DFT results

When SrTiO3 (perovskite, 4 f.u. cell, 1 Ba in place of Sr) ((001) film clamped to the lattice of SrVO3, space group Cmm2, pseudocubic axes a ≤ b) is calculated with LDA (remark: not checked against measurements; for one orientation of the dopants; omits the quantum motion that keeps real SrTiO3 non-polar; includes local shifts around the defects), the mean Ti polar displacement ⟨u_a⟩ is 0.000 angstrom, the average polar shift of Ti in the b direction is 0.000 angstrom and the average Ti polar off-centering along c is 0.138 angstrom. We ran LDA on rutile TiO2 with 2 Ti replaced by Al and 1 oxygen vacancy in a supercell of 16 formula units (lowest-energy config. found, fully strained (101) epi film on SnO2, SG P1, ideal rutile a, b, c axes) (remark: not checked against measurements; the rutile cell can't hold a distortion that may lower it; for one orientation of the dopants; undoped rutile TiO2 comes out much too soft; includes local shifts around the defects) and found that its mean Ti polar displacement ⟨u_a⟩ is 0.018 angstrom, its average polar shift of Ti in the b direction is 0.027 angstrom, its average Ti polar off-centering along c is 0.065 angstrom and its formal-charge ionic polarization is 13.0 μC/cm2. We ran LDA on TiO2 in the rutile structure with Ti partially replaced by Al and Ta (1 and 1, respectively, in 8 formula units) (lowest-energy configuration found, (110) film epitaxially strained to MoO2, space group Cm, axes of the ideal rutile cell with a ≤ b) (remark: not checked against measurements; for one orientation of the dopants; undoped rutile TiO2 comes out much too soft; includes local shifts around the defects) and found that its mean Ti polar displacement ⟨u_a⟩ is 0.003 angstrom, its average polar shift of Ti in the b direction is 0.003 angstrom and its average Ti polar off-centering along c is 0.021 angstrom. When rutile TiO2 with 2 Ti replaced by La and 1 oxygen vacancy in a supercell of 8 formula units (lowest-energy ordering identified, epitaxial (110) film strained biaxially by 0%, P1, parent rutile axes with a ≤ b) is calculated with PBEsol (remark: not checked against measurements; the rutile cell is partly reconstructed; for one orientation of the dopants; undoped rutile TiO2 comes out much too soft; includes local shifts around the defects), the mean Ti polar displacement ⟨u_a⟩ is 0.040 angstrom, the average polar shift of Ti in the b direction is 0.031 angstrom, the average Ti polar off-centering along c is 0.027 angstrom and the formal-charge ionic polarization is 6.2 μC/cm2. When TiO2 in the rutile structure with Ti partially replaced by Al and Sb (1 and 1, respectively, in 16 formula units) (lowest arrangement found, stress-free, space group Fmm2, the ideal rutile cell's axes a ≤ b) is calculated with r²SCAN+rVV10 (remark: not checked against measurements; undoped rutile TiO2 comes out much too soft; includes local shifts around the defects), the mean Ti polar displacement ⟨u_a⟩ is 0.000 angstrom, the average polar shift of Ti in the b direction is 0.000 angstrom and the average Ti polar off-centering along c is 0.009 angstrom. We ran LDA on rutile TiO2 with 1 Mg for Ti and 1 O vacancy in 8 formula units (lowest arrangement found, (001) film at -2% biaxial strain, space group Cm, the ideal rutile cell's axes a ≤ b) (remark: not checked against measurements; undoped rutile TiO2 comes out much too soft; includes local shifts around the defects) and found that its mean Ti polar displacement ⟨u_a⟩ is 0.007 angstrom, its average polar shift of Ti in the b direction is 0.007 angstrom and its average Ti polar off-centering along c is 0.094 angstrom. We ran PBEsol on SrTiO3 in its perovskite form ((001) film at +1% biaxial strain, space group Ima2, pseudocubic axes a ≤ b) (remark: not checked against measurements; omits the quantum motion that keeps real SrTiO3 non-polar) and found that its mean Ti polar displacement ⟨u_a⟩ is 0.091 angstrom, its average polar shift of Ti in the b direction is 0.090 angstrom and its average Ti polar off-centering along c is 0.000 angstrom. We ran r²SCAN+rVV10 on perovskite BaTiO3 ((110) film at 0% biaxial strain, space group R3m, pseudocubic axes a ≤ b) (remark: not checked against measurements) and found that its mean Ti polar displacement ⟨u_a⟩ is 0.108 angstrom, its average polar shift of Ti in the b direction is 0.108 angstrom and its average Ti polar off-centering along c is 0.106 angstrom. We ran LDA on perovskite-phase SrTiO3 with La occupying 1 of the Sr sites and Al occupying 1 of the Ti sites in 4 formula units (lowest arrangement found, (001) film clamped to the lattice of SrMoO3, space group P1, pseudocubic axes a ≤ b) (remark: not checked against measurements; for one orientation of the dopants; omits the quantum motion that keeps real SrTiO3 non-polar; includes local shifts around the defects) and found that its mean Ti polar displacement ⟨u_a⟩ is 0.040 angstrom, its average polar shift of Ti in the b direction is 0.048 angstrom and its average Ti polar off-centering along c is 0.006 angstrom. When anatase TiO2 co-doped with 1 Y substituting for Ti and 1 interstitial H per 16 formula units (lowest-energy configuration found, zero stress, space group Pm, axes of the ideal anatase cell with a ≤ b) is calculated with PBEsol (remark: not checked against measurements; includes local shifts around the defects), the mean Ti polar displacement ⟨u_a⟩ is 0.000 angstrom, the average polar shift of Ti in the b direction is 0.004 angstrom, the average Ti polar off-centering along c is 0.003 angstrom and the formal-charge ionic polarization is 0.7 μC/cm2. When a rutile TiO2 supercell of 8 formula units with 1 Ti replaced by Mg and another 1 Mg added interstitially (lowest-energy configuration found, relaxed to zero stress, space group P1, parent rutile axes with a ≤ b) is calculated with PBEsol (remark: not checked against measurements; undoped rutile TiO2 comes out much too soft; includes local shifts around the defects), the mean Ti polar displacement ⟨u_a⟩ is 0.064 angstrom, the average polar shift of Ti in the b direction is 0.066 angstrom, the average Ti polar off-centering along c is 0.021 angstrom and the formal-charge ionic polarization is 9.9 μC/cm2. We ran r²SCAN+rVV10 on TiO2 in the rutile structure with Ti partially replaced by Sr and Ta (1 and 2, respectively, in 8 formula units) (energetically most favorable arrangement found, stress-free monoclinic cell (Cm), referred to ideal rutile axes with a ≤ b) (remark: not checked against measurements; undoped rutile TiO2 comes out much too soft; includes local shifts around the defects) and found that its mean Ti polar displacement ⟨u_a⟩ is 0.057 angstrom, its average polar shift of Ti in the b direction is 0.057 angstrom and its average Ti polar off-centering along c is 0.016 angstrom.